First-principles data

Compound & System & Functional & Al 2p3/2 CLS relative to the substrate component [eV] \\
\hline
pristine (0001) facet of α-phase Al$_{2}$O$_{3}$ & surface Al atom (bonded to 6 O; 1.3 Å below the surface's top heavy atom; one of 7 alike) & PBEsol ΔSCF on r2SCAN+rVV10 geometries & -0.02 \\